* SiMe3(NMe2) adsorbed on bare monoclinic HfO2(001), not dissociated, surface concentration 0.95E14 cm-2: RPA@PBEsol//r2SCAN+rVV10 (remark: not checked against measurements; the surface is metastable, as it has a lower form; a bond of the surface opens) adsorption energy (negative if bound) -1.29 eV
* the aqueous half-reaction [FeF3(H2O)3] + e⁻ ⇌ [FeF3(H2O)2]⁻ + H2O: LC-ωPBE-D3(BJ)/SMD//B3LYP-D4 with no outer waters and a literature proton hydration energy (remark: the same calculation in ωB97M-V/SMD missed its lab check; the method's mean absolute error on like measurements is 0.44 V) standard reduction potential vs SHE 0.21 V
* Si, B_{Si}–N_{Si} complex, charge -1, spin 1/2, about C3v symmetry, nucleus: Si with 4 Si at 2.36 to 2.38 Å, 3.78 Å from the atom with the most spin, mean of 6 alike: HSE06 hybrid DFT (remark: sensitive to the k-mesh; the isotropic part lacks core polarization) principal ²⁹Si hyperfine value (smallest in size) -10.5 MHz, principal ²⁹Si hyperfine value (middle in size) -10.8 MHz, principal ²⁹Si hyperfine value (largest in size) -13.8 MHz
* the gas-phase protolysis ScCp3 + HI → ScCp2I + CpH: transition-state theory with Eckart tunneling on r2SCAN-D4//ωB97X-D3(BJ) (remark: the same calculation in ωB97M-V missed its lab check on rates) log10 of the rate constant in cm³ molecule⁻¹ s⁻¹ (100 °C, high-pressure limit) -13.3, log10 of the rate constant in cm³ molecule⁻¹ s⁻¹ (200 °C, high-pressure limit) -13.3, log10 of the rate constant in cm³ molecule⁻¹ s⁻¹ (300 °C, high-pressure limit) -13.3, log10 of the rate constant in cm³ molecule⁻¹ s⁻¹ (400 °C, high-pressure limit) -13.2
* amorphous indium-zinc oxide (2:1 In:Zn), In atom (bonded to 5 O at 2.01 to 2.31 Å), pristine, quenched model 1: r2SCAN with semicore states (remark: such values missed their lab check, which had only other elements; a learned potential made the glass) quadrupole coupling C_Q of ¹¹⁵In -281 MHz
* α-cristobalite SiO2(101) with 4.9 NH2 per nm², band of the symmetric N-H stretch of weakly hydrogen-bonded NH2 bonded to Si (the higher in wavenumber of 2 such; 2 modes per cell) at the reacting site before the step N-H* + Hf(NEtMe)4 → N-Hf(NEtMe)3* + HNEtMe, 1.6 nm² cell: r2SCAN+rVV10 (remark: not checked against measurements; one of several forms of this termination) infrared intensity (per cell, field normal to the surface) 1.5 km/mol
* cubic GaSb [F4̄3m], (111) ISF, ε_∥ = +2% (biaxial, in-plane, tension positive), repeat distance 49 Å: r2SCAN meta-GGA (remark: not checked against measurements) theoretical band gap narrowing 0.050 eV, valence band edge relative to the perfect crystal's 0.044 eV, conduction band edge relative to the perfect crystal's -0.005 eV
* the reaction dmap* → CH3N(CH2)CH2CH(CH3)O* + H* on Ni(111), dmap: 1-dimethylamino-2-propoxide: rev-vdW-DF2 (remark: not checked against measurements) reaction energy (each species adsorbed separately) 0.04 eV
* reaction EtCpH* → (EtCp)* + H* on Al/Ir-terminated IrAl(110), EtCpH: 1-ethylcyclopentadiene: RPBE//rev-vdW-DF2 (remark: not checked against measurements) reaction energy (each species adsorbed separately) 0.05 eV
* AlN, Mg_{Al}, charge 0, spin 1/2, about C3v symmetry, nucleus: Al with 4 N at 1.89 to 1.90 Å, 4.24 Å from the atom with the most spin, mean of 6 alike: HSE06 hybrid DFT (remark: the isotropic part lacks core polarization) isotropic ²⁷Al hyperfine coupling a -1.16 MHz, axial ²⁷Al hyperfine coupling b (A∥ = a + 2b) 0.51 MHz
* a-In–Ga–Zn–O with cation ratio In:Ga:Zn = 2:2:1, O atom (bonded to 3 In and 1 Ga; to 3 In without the defect; 3.23 Å from the defect) at interstitial H (charge +1; as a hydroxyl; nearest metals Ga at 2.4 Å, In at 2.6 Å, In at 2.7 Å, In at 3.0 Å and Ga at 3.3 Å): r2SCAN meta-GGA (remark: not checked against measurements; a learned potential made the glass; includes a lasting rearrangement of the glass; without the cell's charged background, about 0.2 eV higher per unit of positive charge; with the core hole its sign may differ) initial-state O 1s binding-energy shift (relative to its element's mean in the defect-free film) 0.13 eV, initial-state O 1s binding-energy shift (relative to the same atom without the defect) 0.50 eV
* one Ne atom on free-standing pristine monolayer 1T-PtSe2, at the transition state for permeation: r2SCAN+rVV10 (remark: bonds of the sheet break open) harmonic wavenumber of the guest with the sheet held still (highest mode) 428 cm-1, harmonic wavenumber of the guest with the sheet held still (2nd highest mode) 174 cm-1
* surface reaction cyclo[C(CH₃)(O)CHCHCHCH](a) → CH₃C(O)CHCHCHCH(a) on the Ru(0001) facet: rev-vdW-DF2 (remark: this method missed its lab check) activation barrier from the adsorbed reactant 0.62 eV
* isolated Na⁰–Pd⁰ atom pair, lowest electronic state found, relative to the separated-atom limit: scalar-relativistic LDA (remark: not checked against measurements) interaction energy (0.5 Å apart) 982.1 eV, interaction energy (0.6 Å apart) 550.1 eV, interaction energy (0.7 Å apart) 327.0 eV, interaction energy (0.8 Å apart) 202.8 eV, interaction energy (0.9 Å apart) 128.5 eV, interaction energy (1 Å apart) 81.64 eV
* a-In–Ga–Zn–O with cation ratio In:Ga:Zn = 2:1:3, O atom (bonded to 2 In and 2 Zn; 3.05 Å from the defect) at an O vacancy (charge 0; the missing O was bonded to 1 In, 1 Ga and 2 Zn; nearest metals Ga at 1.7 Å, In at 1.9 Å, Zn at 2.0 Å, Zn at 2.6 Å and Ga at 2.8 Å): r2SCAN meta-GGA (remark: such values missed their lab check; a learned potential made the glass; it may ionize in a larger cell) quadrupole coupling C_Q of ¹⁷O 3.35 MHz, field-gradient asymmetry η 0.44
* Sc2Ru12P7 [P-6], r2SCAN structure: r2SCAN with spin–orbit coupling + Boltzmann transport with a constant mean free path (remark: not checked against measurements) transverse orbital magnetoresistance Δρ/ρ (averaged over three axes, with field times mean free path at 100 T nm) 2.0 %, transverse orbital magnetoresistance Δρ/ρ (averaged over three axes, with field times mean free path at 1000 T nm) 60 %, longitudinal orbital magnetoresistance Δρ/ρ (averaged over three axes, with field times mean free path at 100 T nm) 1.1 %, longitudinal orbital magnetoresistance Δρ/ρ (averaged over three axes, with field times mean free path at 1000 T nm) 26 %
* initially clean Ge(100)-p(2×2) with buckled dimers after adsorption of 6.3 H atoms per nm², removal of one surface atom as GeH2(g), 1.28 nm² surface cell: RPBE//r2SCAN+rVV10 (remark: not checked against measurements; an upper bound) removal energy (at the easiest site found, with any ligands taken from the surface) 3.72 eV
* isolated O⁰–Te⁰ atom pair, best candidate found for the electronic ground state: scalar-relativistic r2SCAN highest occupied orbital energy (0.2 Å apart) -7.68 eV, highest occupied orbital energy (0.25 Å apart) -7.44 eV, highest occupied orbital energy (0.3 Å apart) -6.86 eV, highest occupied orbital energy (0.35 Å apart) -5.41 eV, highest occupied orbital energy (0.4 Å apart) -3.32 eV, highest occupied orbital energy (0.45 Å apart) -4.05 eV
* near-interfacial H_i defect in the a-HfO₂/single-layer MoS₂ heterostructure, 0.3 Å into the monolayer MoS2 from interface 1, bonded to 1 O at charge +1, bonded to 1 Hf at charge -1: r2SCAN+rVV10 (remark: one site in one model; one charge is only metastable; its depth differs with its charge; the same calculation in HSE06 missed its lab check) transition level above valence band of monolayer MoS2 (+1/-1) 2.27 eV
* Cl solute at the Cu(111)∥bcc-Ta(110) CSL interface, Γ = 1/0.78 atoms/nm², 14:10 interface supercell, twisted by 10.2°, Ta lattice strained 3.1% and -2.7%: r2SCAN meta-GGA (remark: not checked against measurements; an idealized interface, with no sites tried inside the Ta; the conductor would break within itself first) free-surface segregation energy from a substitutional site in bulk Cu (negative if bound) (solute on the Cu fracture surface) -3.81 eV
* isolated Mg⁰–Ag⁰ atom pair, lowest-energy spin-unrestricted solution found: scalar-relativistic r2SCAN net number of unpaired spins (1.3 Å apart) 1, net number of unpaired spins (1.4 Å apart) 1, net number of unpaired spins (1.5 Å apart) 1, net number of unpaired spins (1.6 Å apart) 1, net number of unpaired spins (1.8 Å apart) 1, net number of unpaired spins (2 Å apart) 1
* surface-bound CN on the (111) facet of rhodium, surface cell area 1.01 nm²: rev-vdW-DF2 work function (15.9 per nm²) 8.95 eV, mean Bader charge per adsorbate (15.9 per nm²) -0.25 e
* 4H-SiC, Vac_{Si}–Fᵢ complex, 4H polytype, charge 0, spin 3/2, on the hexagonal site of Si, about Cs symmetry, nucleus: Si with 4 C at 1.84 to 1.89 Å, 1.84 Å from the atom with the most spin, mean of 5 alike: r2SCAN on HSE06 geometries (remark: a state with opposed spins is lower; not HSE06's ground state) net spin on the atom (in its Voronoi cell) 0.006 electrons
* otherwise bare TiN(100) surface with adsorbed acetylacetone enol, not dissociated, surface concentration 0.86E14 cm-2: r2SCAN+rVV10 deformation energy of the surface 1.04 eV, deformation energy of the adsorbate 2.58 eV, interaction energy of the deformed adsorbate and surface -5.80 eV, nonlocal dispersion term of the adsorption energy -0.60 eV